DFT results

Cu (copper)
functional: PET-MAD-S 1.6 (machine-learned potential)
energy relative to the hcp structure: -10.66 meV/atom

NbMo3Se8 [P-6m2], on the lattice of NbMo3S8
functional: r2SCAN
remark: doubtful
density of states within about 0.4 eV of the Fermi level: 0.218 states/eV per atom

ScCuTe2 [P3m1], +2% [11-20] uniaxial strain
functional: PBE
mean transverse strain: -0.636 %

PbSiGe2 [P3m1]
functional: PBEsol
lowest optical phonon at the zone centre (negative if imaginary): 27.76 cm⁻¹